Simulation summary

YTaSe₆ (space group Pm, no. 6), two-dimensional (2D) nanosheet, 2 layers thick; LDA (remark: doubtful); work function: 5.74 eV
NbW₄(010) surface (space group Fmmm, no. 69), film thickness 4.5 Å; PBE; work function: 4.24 eV
Pd2GeSi (space group Pmn21), (100) surface, 5.2 Å film; PBE; work function: 4.52 eV
W2Mo3 (space group C2/m), (100) surface, 10.5 Å film; r2SCAN; work function: 4.09 eV